[PET-OMat, harmonic, on a structure that the potential relaxed and DFT didn't] NaCo2As2 (I4/mmm), element: Na: one-dimensional root-mean-square displacement of sodium at 298 K (MLIP) = 0.163 Å